Calculated properties

r2SCAN predicts that NaAg4GaO4 [C2221] has a mean atomic volume of 15.2 Å³ per atom. r2SCAN+U+rVV10 predicts that MnMoBr5 [C2/m] (remark: the magnetic order is undecided) has a maximum local magnetic moment of 4.44 μB and a μ_0M_s of 0.00 T. PBEsol+DMFT at 600 K gives FeRb<sub>2</sub>Cl<sub>4</sub> [I4/mmm] (double counting: following, kelvin: 600) a proportion of states on the magnetic ions at that gap's poorer edge of 91 %. r2SCAN gives InTi<sub>3</sub> [Pm-3n] a D<sub>calc</sub> of 5.94 g/cc, an energy relative to competing phases of 15 meV/atom, an energy of cohesion of 4.29 eV per atom and an electronic density of states at the Fermi level N(E<sub>F</sub>) of 1.12 per eV per atom.